Calculated properties

* reaction chd* → cyclo[CH2CHCHCHCHCH]* + H* on Si-terminated C54-TiSi2(111), chd: 1,3-cyclohexadiene: rev-vdW-DF2 (remark: this method missed its lab check) ETS − EIS, with the adsorbed reactant as initial state 0.74 eV, apparent activation energy relative to the gas-phase reactant -0.12 eV
* the reaction MoI* → Mo* + I* on Mo(321): optB88-vdW//rev-vdW-DF2 (remark: the same calculation in rev-vdW-DF2 missed its lab check) ETS − EIS, with the adsorbed reactant as initial state 0.18 eV
* the reaction Ru(C6H6)(chd)* → Ru(cyclo[CH2CHCHCHCHCH])(C6H6)* + H* on Ru(0001) precovered with 7.5 O per nm², 1.59 nm² cell, chd: 1,3-cyclohexadiene: RPBE//rev-vdW-DF2 (remark: the reactant is unbound in this method, so this means little) ETS − EIS, with the adsorbed reactant as initial state 0.99 eV
* *CH2CHCCH2 → *CH2CCHCH + *H over Rh(111): optB88-vdW//rev-vdW-DF2 (remark: the same calculation in rev-vdW-DF2 missed its lab check) ETS − EIS, with the adsorbed reactant as initial state 0.58 eV
* splitting of adsorbed cyclo[CH(SiI)CHCHCHCH] into adsorbed Cp and adsorbed SiI on the Si-terminated (10-12) facet of TaSi2: r2SCAN+rVV10//rev-vdW-DF2 (remark: the same calculation in rev-vdW-DF2 missed its lab check; only an estimate, as no saddle converged) ETS − EIS, with the adsorbed reactant as initial state 0.73 eV
* reaction Ir(EtCp)(cod)* → Ir(cyclo[CCH2CH2CHCHCH2CH2CH])(EtCp)* + H* on Ir(211), cod: 1,5-cyclooctadiene: rev-vdW-DF2 (remark: this method missed its lab check) ETS − EIS, with the adsorbed reactant as initial state 0.26 eV, apparent activation energy relative to the gas-phase reactant -4.09 eV
* the reaction Al(Me-amd)(CH3)* → Al(Me-amd)* + CH3* on Al/Ni-terminated NiAl(110), Me-amd: N,N'-dimethylacetamidinate: optB88-vdW//rev-vdW-DF2 (remark: the same calculation in rev-vdW-DF2 missed its lab check) ETS − EIS, with the adsorbed reactant as initial state 0.91 eV
* elementary step SiCl3N(C(CH3)(NCH3))(CH3)* → SiCl3* + Me-amd* over Si-terminated RhSi(011) (structure type MnP, b < a < c setting), Me-amd: N,N'-dimethylacetamidinate: optB88-vdW//rev-vdW-DF2 (remark: the same calculation in rev-vdW-DF2 missed its lab check; a lower, chelated state may have been missed; a lower path, on which other bonds change too, may exist; only an estimate, as no saddle converged) ETS − EIS, with the adsorbed reactant as initial state 1.44 eV
* the reaction BN* → B* + N* on Al-terminated RuAl(100): r2SCAN+rVV10//rev-vdW-DF2 (remark: the same calculation in rev-vdW-DF2 missed its lab check) ETS − EIS, with the adsorbed reactant as initial state 2.44 eV